Computed values

According to r2SCAN with HSE06 band edges, a Mg atom occupying a Sc lattice site in bixbyite scandium oxide (Wyckoff position 24d at (0.29, 0, 0.25)) has a zero phonon line (electron capture at charge 0) of 4.63 eV, a relaxation energy (electron capture at charge 0) of 1.13 eV, a mean phonon energy (electron capture at charge 0) of 59 meV, a lower bound on the Huang Rhys factor (electron capture at charge 0) of 19.3, a classical barrier to nonradiative capture (electron capture at charge 0) of 2.70 eV and an emission peak if radiative (electron capture at charge 0) of 3.50 eV. At the r2SCAN+rVV10 level, a neutral Cd vacancy defect in stannite Cu$_{2}$CdSnTe$_{4}$ (μ_Cd at the Cd-rich limit) shows a defect formation energy of 1.27 eV. At the r2SCAN with HSE06 band edges level, a Sb atom occupying a Sn lattice site in Ca$_{2}$SnO$_{4}$ (calcium orthostannate) (Imma) (remark: further charges may be stable) shows a unpaired electrons (charge +1) of 0.00 and a unpaired electrons (charge 0) of 1. According to r²SCAN, an isolated Rh solute atom in Sr$_{2}$Cu$_{2}$O$_{5}$ (Pbam) (remark: it replaces Cu; with a chemical potential of -0.94 eV for the replaced atom) has a heat of solution from its element of -1.66 eV. At the r2SCAN with HSE06 band edges level, Sb on Sn's site in half-Heusler HfNiSn (F-43m) (in the growth that favours it most) (remark: further charges may be stable; Its formation energy is below zero at every Fermi level, so either the crystal takes up this defect in bulk, or a competing phase that would limit it isn't listed) shows a formation energy with Fermi level at valence band top (charge +1) of -0.81 eV and a formation energy with Fermi level at valence band top (charge 0) of -0.36 eV. At the r2SCAN+rVV10 level, the (100) face of C$_{10}$H$_{13}$O$_{11}$Pr (P$\bar{1}$) (terminated by H (out of CH$_{2}$O$_{2}$), with H (out of 3 H), 2 O, half a plane of O, 2 H (out of 3 H), H, CHO$_{2}$ (out of CH$_{2}$O$_{2}$) and O beneath) (remark: 4f levels left out) shows a filled surface states above valence top of 0.15 eV and a tensile surface stress averaged over directions of 0.2 N/m. At the r2SCAN+rVV10 level, the (10$\bar{1}$1) face of CdIn$_{4}$Sb$_{4}$S (R3m) (terminated by half a plane of In, with Sb and In beneath and, on the other side, terminated by half a plane of In, with Sb beneath) shows a mean surface energy of 0.66 J/m² and a mean tensile surface stress averaged over directions of 0.6 N/m. At the r2SCAN+U level, the (11$\bar{2}$0) face of Sr$_{4}$CoO$_{6}$ (R$\bar{3}$c) (terminated by 2 Sr, with 2 O beneath, from the bulk band edges) shows an electron affinity of 1.98 eV. According to r²SCAN, the (110) face of BaPtAs$_{2}$ (Cmcm) (Ba-terminated, with As beneath) has a work function of 2.47 eV. At the r2SCAN+rVV10 level, a random solid solution of Cr$_{0.375}$Si$_{0.625}$Se$_{2}$ (P2$_{1}$/c) shows a mean nearest neighbour distances (Si–Se) of 2.29 Å and a mean nearest neighbour distances (Cr–Se) of 2.32 Å. At the HSE06 level, a vanadium self-interstitial in Ba$_{3}$(VO)$_{2}$(PO$_{4}$)$_{4}$ (P$\bar{1}$) (remark: further charges may be stable) shows a transition level above valence band (+5/+4) of 0.33 eV, a transition level below conduction band (+5/+4) of 2.88 eV, a transition level above valence band (+4/+3) of 0.99 eV, a transition level below conduction band (+4/+3) of 2.23 eV, a transition level above valence band (+3/+2) of 1.03 eV and a transition level below conduction band (+3/+2) of 2.19 eV. According to r2SCAN+rVV10 with HSE06 band edges, Al on Be's site in alpha-BeI2 (Ibam) has an emission width at 300 K (hole capture at charge 0) of 0.56 eV.